Calculated properties

We ran r2SCAN+rVV10 with HSE06 band edges on a Ge-on-Se substitution in 2H-MoSe2 (remark: a further charge may be stable) and found that its highest stable charge q is 0.00 e and its lower end of the stable charge-state range is -2 e. When an α-In2Se3-type monolayer of In2S3 (lowest form kept from a search in a 1×2 cell, on the polar form's lattice, space group Pc) is calculated with r2SCAN+rVV10 (remark: not checked against measurements; only roughly relaxed, and may have returned to the polar or another known form), the energy relative to the polar form is -33.00 meV per 5-atom cell, the magnitude of the electrostatic potential step across it is 0.07 V and the thickness from atomic positions (z_max − z_min) is 6.00 Å.